First-principles data

r²SCAN gives Ni2Pd3 (110) in C2/c, no. 15 (film 8.2 angstroms in thickness) a mean NN distance of 2.497 Å, a film thickness (nucleus to nucleus) of 7.198 Å and a closest atom–atom distance of 2.347 Å. HSE06 predicts that the (10-10) face of GaF3 (gallium trifluoride) in R-3c, no. 167 (film 7.2 angstroms in thickness) has a mean NN distance of 1.796 Å, a film thickness (nucleus to nucleus) of 8.571 Å and a closest atom–atom distance of 1.705 Å. PBEsol predicts that tetragonal Ba-122 (101) in I4/mmm, no. 139 (film 3.7 angstroms in thickness) has a mean NN distance of 2.518 Å, a film thickness (nucleus to nucleus) of 2.820 Å and a closest atom–atom distance of 2.321 Å. r²SCAN predicts that the (100) surface of Ba2SrAg in Pnma (12.7 Å film) has a mean NN distance of 3.321 Å, a film thickness (nucleus to nucleus) of 11.71 Å and a closest atom–atom distance of 3.141 Å. r²SCAN gives NbW4 (100) in C2/m, no. 12 (film 13.0 angstroms in thickness) a mean NN distance of 2.662 Å, a film thickness (nucleus to nucleus) of 11.42 Å and a closest atom–atom distance of 2.583 Å. r²SCAN gives AsSr (100) in Immm, no. 71 (film 13.7 angstroms in thickness) a mean NN distance of 2.787 Å, a film thickness (nucleus to nucleus) of 11.39 Å and a closest atom–atom distance of 2.454 Å. PBEsol gives the (10-11) surface of AgAsO3 in R-3 (12.4 Å film) a mean NN distance of 1.888 Å, a film thickness (nucleus to nucleus) of 12.16 Å and a closest atom–atom distance of 1.676 Å. r²SCAN predicts that the (100) surface of HfMoGe in Pnma (3.5 Å film) has a mean NN distance of 2.596 Å, a film thickness (nucleus to nucleus) of 2.132 Å and a closest atom–atom distance of 2.587 Å. PBEsol predicts that FePRe (010) in Pnma, no. 62 (film 7.5 angstroms in thickness) has a mean NN distance of 2.236 Å, a film thickness (nucleus to nucleus) of 5.783 Å and a closest atom–atom distance of 2.167 Å. r²SCAN predicts that the (100) surface of Sr3Cr2O8 in C2 (12.9 Å film) has a mean NN distance of 1.875 Å, a film thickness (nucleus to nucleus) of 13.31 Å and a closest atom–atom distance of 1.629 Å. r²SCAN gives the (100) surface of IrBiSb in P21/c (18.3 Å film) a mean NN distance of 2.641 Å, a film thickness (nucleus to nucleus) of 16.58 Å and a closest atom–atom distance of 2.524 Å. HSE06+D3 predicts that a sheet of ScAgP2Se6 in P-31c (1 layer) has a mean NN distance of 2.312 Å, a thickness t measured between outermost atomic centres of 3.515 Å and a lattice parameter along the a axis of 6.477 Å.